{"compound": "tetragonal Yb₈CoBi₃N₃", "space_group": "P4/mmm, tetragonal", "method": "r2SCAN+rVV10", "density [g/cm³]": 11.24, "energy above competing phases [meV/atom]": 97, "cohesive energy [eV/atom]": 4.15, "states at Fermi level [per eV per atom]": 0.93}
{"compound": "orthorhombic BaCaNi₃Ge₂", "space_group": "Pmma, orthorhombic", "method": "r2SCAN", "density [g/cm³]": 5.91, "energy above competing phases [meV/atom]": 44, "cohesive energy [eV/atom]": 4.13, "states at Fermi level [per eV per atom]": 0.53}
{"compound": "orthorhombic FeTiB₂O₆", "space_group": "Immm, orthorhombic", "method": "r2SCAN+U", "density [g/cm³]": 3.71, "energy above competing phases [meV/atom]": 145}
{"compound": "monoclinic Bi₂SiSe₅", "space_group": "P2₁/c, monoclinic", "method": "r2SCAN+rVV10", "density [g/cm³]": 5.94, "energy above competing phases [meV/atom]": 9, "cohesive energy [eV/atom]": 3.38}
{"compound": "orthorhombic SeO₂", "space_group": "Pbcm, orthorhombic", "system": "ISPIN = 1", "method": "r2SCAN+rVV10", "density [g/cm³]": 4.40, "cohesive energy [eV/atom]": 3.52, "experiment": "SeO2 (selenolite, tetragonal, P42/mbc): density = 4.161 g/cm³ (299 K, X-ray diffraction)"}
{"compound": "monoclinic Y₂TiSnO₆", "space_group": "P2₁/m, monoclinic", "method": "r2SCAN+rVV10", "density [g/cm³]": 5.25, "energy above competing phases [meV/atom]": 55, "cohesive energy [eV/atom]": 6.71}
{"compound": "trigonal Ge₃SiTe₅", "space_group": "P3̄, trigonal", "method": "r2SCAN+rVV10", "density [g/cm³]": 5.69, "energy above competing phases [meV/atom]": 6, "cohesive energy [eV/atom]": 3.35, "states at Fermi level [per eV per atom]": 0.18}
{"compound": "rhombohedral Mg₃Be₄As₄Se", "space_group": "R3̄m, rhombohedral", "method": "r2SCAN+rVV10", "density [g/cm³]": 4.09, "energy above competing phases [meV/atom]": 2, "cohesive energy [eV/atom]": 3.61}
{"compound": "cubic RbW₄O₁₂", "space_group": "Im3̄m, cubic", "method": "r2SCAN", "density [g/cm³]": 7.42, "energy above competing phases [meV/atom]": 101, "cohesive energy [eV/atom]": 6.19, "states at Fermi level [per eV per atom]": 0.12}
{"compound": "monoclinic HgTeS₃", "space_group": "P2₁/c, monoclinic", "method": "r2SCAN", "density [g/cm³]": 5.27, "energy above competing phases [meV/atom]": 61, "cohesive energy [eV/atom]": 2.35}
{"compound": "Ta36Os8C35", "space_group": "P-3", "system": "no spin", "method": "r2SCAN", "density [g/cm³]": 15.33, "cohesive energy [eV/atom]": 8.39, "states at Fermi level [per eV per atom]": 0.339}
{"compound": "triclinic Cu₅Ti₆Ta₆O₂₉(OH)", "space_group": "P1, triclinic", "method": "r2SCAN", "density [g/cm³]": 5.51, "energy above competing phases [meV/atom]": 51, "cohesive energy [eV/atom]": 6.47}